Calculated properties

| Crystal | Functional | Remark | Migration barrier of the Au vacancy (along [1-10]) [eV] | Migration barrier of the Au vacancy (along [11-4]) [eV] | Migration barrier of the Au self-interstitial (along [1-10]) [eV] | Migration barrier of the Au self-interstitial (along [11-4]) [eV] |
|---|---|---|---|---|---|---|
| intergranular self-diffusion in fcc gold along the (221)[1-10] symmetric tilt boundary (Σ = 9) | r2SCAN | this method missed its lab check | 0.30 | 0.40 | 0.32 | 0.37 |